Computed values

| compound | system | theory | mean separation of the defect's silicon atom from 3 neighbouring oxygen atoms [Å] |
|---|---|---|---|
| monoclinic hafnium(IV) oxide | Si_Hf–W_Hf, defect charge 0, C1 point symmetry | PBEsol at r²SCAN's lattice | 1.689 |